First-principles data

* adsorbate-free Rh(111), reaction ZnEt* → Zn* + Et* (further dissociation; following ZnEt2 → ZnEt* + Et*; the grafted Zn is bonded to three Rh of the surface), 0.99 nm² cell: r²SCAN+rVV10 (remark: r2SCAN+rVV10's magnetism here may be an artefact) zero-point correction to the activation barrier -0.03 eV, zero-point correction to the reaction energy -0.03 eV
* cubic diamond (C), boron–tin complex (B(C)–Sn(C)), charge 0, spin 1/2, about C3v symmetry, nucleus: C with 4 C at 1.52 to 1.55 Å, 5.47 Å from the atom with the most spin, mean of 3 alike: HSE principal ¹³C hyperfine value (smallest in size) 3.19 MHz, principal ¹³C hyperfine value (middle in size) 3.31 MHz, principal ¹³C hyperfine value (largest in size) 5.70 MHz, core-polarization part of the isotropic ¹³C hyperfine coupling -0.67 MHz
* CuAu-I ordered InGaAs2, silicon–vacancy complex (Si(In)–V(Ga)), In and Ga in alternate (001) planes (the real alloy is mostly random), charge -2, C1 symmetry, atom: the defect's Si, with 4 As as neighbours: r²SCAN on-site force constant (stiffest axis, with all other atoms held) 12.3 eV/Å², on-site force constant (middle axis, with all other atoms held) 10.0 eV/Å², on-site force constant (softest axis, with all other atoms held) 9.72 eV/Å²
* monolayer GaSe-type AlSe on a polar monolayer of CuInP2Se6, √3×√3 on 1×1 cells, rotated by 30°, the polar layer strained to fit, as the polar layer's dipole switches from away from GaSe-type AlSe to toward it: HSE06-D3(BJ) on r²SCAN+rVV10 geometries (remark: not checked against measurements) change in the electrostatic potential step (vacuum above minus below) 0.710 V